With MACE-MPA-0 (machine-learned potential), we obtain for monoclinic Zr3TaSi4 (Pm) a Hill shear modulus of 105.6 GPa, an E_Hill of 260.9 GPa, a Voigt-Reuss-Hill Poisson ratio ν_VRH of 0.235, a speed of sound (longitudinal, polycrystalline) of 6.636 km s⁻¹, an aggregate shear-wave velocity VS of 3.907 km s⁻¹ and a Debye temperature ΘD from the average sound velocity of 501.3 K. With LDA, we obtain for Hg3PbSe4 (P-43m) a Hill shear modulus of 4.56 GPa, an E_Hill of 13.28 GPa, a max. Γ phonon freq. (computed cell) of 167.6 1/cm, an energy of mixing ΔE_mix (reference states: HgSe and PbSe, both in space group F-43m) of 27.57 meV/atom, a Voigt-Reuss-Hill Poisson ratio ν_VRH of 0.456 and a speed of sound (longitudinal, polycrystalline) of 2.708 km s⁻¹. Calculations on tetragonal Sr2Ca4GeO8 (I4/mmm) with SevenNet-0+D3(BJ) (machine-learned potential) yield a Hill shear modulus of 58.06 GPa, an E_Hill of 146.3 GPa, a max. Γ phonon freq. (computed cell) of 544.9 1/cm, an energy of mixing ΔE_mix (reference states: Ca6GeO8 and Sr6GeO8, both in space group Fm-3m) of 35.38 meV/atom, a Voigt-Reuss-Hill Poisson ratio ν_VRH of 0.260 and a speed of sound (longitudinal, polycrystalline) of 6.712 km s⁻¹. With PET-OMat-S (machine-learned potential), we obtain for cubic NbCoSi (F-43m) a Hill shear modulus of 94.96 GPa, an E_Hill of 246.6 GPa, an elastic modulus C11 of 340.9 GPa, an elastic modulus C12 of 135.8 GPa, an elastic modulus C44 of 90.21 GPa and a Voigt-Reuss-Hill Poisson ratio ν_VRH of 0.299. With SevenNet-0 (machine-learned potential), we obtain for TlInCl3 (R3) a Hill shear modulus of 3.75 GPa, an E_Hill of 10.58 GPa, an elastic modulus C11 of 28.96 GPa, an elastic modulus C12 of 22.68 GPa, an elastic modulus C13 of 16.57 GPa and an elastic modulus C33 of 18.66 GPa. With PET-OMat-S (machine-learned potential), we obtain for La3Te2S (P-3m1) a Hill shear modulus of 26.56 GPa, an E_Hill of 69.32 GPa, an elastic modulus C11 of 91.85 GPa, an elastic modulus C12 of 33.57 GPa, an elastic modulus C13 of 50.59 GPa and an elastic modulus C33 of 80.57 GPa. With SevenNet-l3i5 (machine-learned potential), we obtain for monoclinic Nb3VC2Si2 (Pm) a Hill shear modulus of 71.39 GPa, an E_Hill of 188.2 GPa, a Voigt-Reuss-Hill Poisson ratio ν_VRH of 0.318, a speed of sound (longitudinal, polycrystalline) of 6.519 km s⁻¹, an aggregate shear-wave velocity VS of 3.369 km s⁻¹ and a Debye temperature ΘD from the average sound velocity of 471.3 K. Calculations on tetragonal SrAgCuGe2 (I-4m2) with PET-OMat-S (machine-learned potential) yield a Hill shear modulus of 35.07 GPa, an E_Hill of 88.99 GPa, an elastic modulus C11 of 113.2 GPa, an elastic modulus C12 of 25.65 GPa, an elastic modulus C13 of 48.27 GPa and an elastic modulus C33 of 108.5 GPa. With PET-MAD-S 1.6 (machine-learned potential), we obtain for rhombohedral In2Al5Sb7 (R3m) a Hill shear modulus of 23.89 GPa, an E_Hill of 61.52 GPa, an elastic modulus C11 of 84.83 GPa, an elastic modulus C12 of 32.34 GPa, an elastic modulus C13 of 26.79 GPa and an elastic modulus C33 of 93.45 GPa. With GGA-PBEsol, we obtain for monoclinic Mg2CdSnTe4 (P2/m) a Hill shear modulus of 26.18 GPa, an E_Hill of 66.95 GPa, a max. Γ phonon freq. (computed cell) of 212.1 1/cm, a Voigt-Reuss-Hill Poisson ratio ν_VRH of 0.279, a speed of sound (longitudinal, polycrystalline) of 3.781 km s⁻¹ and an aggregate shear-wave velocity VS of 2.095 km s⁻¹. With MACE-MPA-0 (machine-learned potential), we obtain for Ba2CdO3 (Immm) a Hill shear modulus of 32.40 GPa, an E_Hill of 84.43 GPa, a Voigt-Reuss-Hill Poisson ratio ν_VRH of 0.303, a speed of sound (longitudinal, polycrystalline) of 4.332 km s⁻¹, an aggregate shear-wave velocity VS of 2.302 km s⁻¹ and a Debye temperature ΘD from the average sound velocity of 283.6 K. With PET-MAD-S 1.6 (machine-learned potential), we obtain for Al6P3As2Sb (P-4m2) a Hill shear modulus of 40.12 GPa, an E_Hill of 100.9 GPa, an elastic modulus C11 of 127.8 GPa, an elastic modulus C12 of 28.08 GPa, an elastic modulus C13 of 51.62 GPa and an elastic modulus C33 of 106.0 GPa.